crystal & case & functional & remark & result \\
\hline
F_O in low-density a-InGaZnO4 (4.75 g/cm³) & O site, d(O–Ga) = 1.84, 2.02 Å, d(O–In) = 2.25 Å and d(O–Zn) = 2.35 Å in the defect-free cell & HISS & a learned potential made the glass; not checked against measurements; one site in one model; includes a lasting rearrangement of the glass & trap depth Ec − Et (1+/1−) -0.29 eV \\
substitutional As on the N site (As_N) in freestanding monolayer h-BN & - & r2SCAN+rVV10 & the conduction band edge is a weakly bound state; such values missed their lab check & trap depth Ec − Et (0/1−) -0.01 eV \\
O_i in a-In-Ga-O (In:Ga = 3:1) & peroxide configuration when the defect charge is 0, one O coordinated by Ga (2.04 Å) and In (2.14 Å), the other by three In (2.16, 2.32, 2.40 Å) & r²SCAN & a learned potential made the glass; not checked against measurements, and a related check on crystals missed; a single hole may be bound too weakly; one site in one model & trap depth Ec − Et (0/1−) 0.02 eV; trap depth Ec − Et (1−/2−) 0.74 eV; trap level Et − Ev (0/1−) 1.30 eV; trap level Et − Ev (1−/2−) 0.58 eV \\
N_O in amorphous In-Ga-Zn-O (In:Ga:Zn = 5:1:3) & site mean & r²SCAN & a learned potential made the glass; not checked against measurements, and a related check on crystals missed; the RPA puts such levels lower in energy & trap depth Ec − Et (1+/1−) 0.42 eV \\
interstitial H in amorphous In-Ga-Zn oxide (In:Ga:Zn = 2:1:2) & 161-atom sample no. 5 & HSE06 (relaxed in HSE06) & a learned potential made the glass; not checked against measurements; the RPA puts such levels lower in energy & thermodynamic transition level (+1/-1) below EC (most favorable site per charge state, only hydride configurations at q = -1) -0.93 eV; (+1/-1) charge transition level below the conduction band minimum, between the most stable site of each charge state -0.77 eV \\
peroxo species hosting self-trapped holes (charge state +2) in amorphous In-Ga-Zn-O (cation composition 3:2:1) & on atoms within a few Å of an O site at the top of the valence band, originally bonded to Zn at 1.90 Å, Ga at 1.90 Å, Zn at 1.97 Å, In at 2.18 Å & r²SCAN & a learned potential made the glass; not checked against measurements, and a related check on crystals missed; a single hole may be bound too weakly; one site in one model; includes a lasting rearrangement of the glass; the holes would rather be in the valence band & trap depth Ec − Et (2+/1+) 1.45 eV; trap level Et − Ev (2+/1+) -0.16 eV \\
O_i in a-Ga-Zn-O (Ga:Zn = 5:1) & O_a–O_b peroxo species when q = 0, r(O_a–Ga) = 2.00 Å, r(O_a–Zn) = 2.32 Å, r(O_b–Ga) = 1.89, 1.93 Å & DD-PBE0 & a learned potential made the glass; not checked against measurements, and a related check on crystals missed; one site in one model & trap depth Ec − Et (0/2−) 2.30 eV; trap level Et − Ev (0/2−) 2.33 eV \\
N-doped amorphous In-Zn-O (one N_O, In:Zn = 1:1) & at an O position whose bonds to In were 2.10, 2.14, 2.17 and 2.18 Å long before the defect was created & HISS & a learned potential made the glass; not checked against measurements, and a related check on crystals missed; one site in one model & trap depth Ec − Et (1+/1−) 0.88 eV; trap level Et − Ev (1+/1−) 2.01 eV \\
N-doped amorphous In-Zn-O (one N_O, In:Zn = 1:5) & site mean & DD-PBE0 & a learned potential made the glass; not checked against measurements, and a related check on crystals missed & trap depth Ec − Et (1+/1−) 0.91 eV; trap level Et − Ev (1+/1−) 1.86 eV \\
interstitial O2 molecule in a-InGaZnO of composition In:Ga:Zn = 10:1:1 & site: beside a void, species at charge 0: triplet O2, metal bonds: In at 2.64 Å for one O, none for the other O & HSE06 & a learned potential made the glass; not checked against measurements, and a related check on crystals missed; one site in one model & trap depth Ec − Et (0/1−) 0.48 eV \\
oxygen vacancy in amorphous In–Ga–Zn–O (In:Ga:Zn = 1:3:6) & 154-atom supercell, sample 4 & HISS & a learned potential made the glass; not checked against measurements; corrected for the glass's own relaxation & (+2/0) charge transition level below the conduction band minimum, between the most stable site of each charge state 0.30 eV \\
oxygen vacancy in amorphous In–Ga–Zn–O (In:Ga:Zn = 4:2:3) & sample average & HISS & a learned potential made the glass; not checked against measurements & (+2/0) charge transition level below the conduction band minimum, between the most stable site of each charge state -0.01 eV \\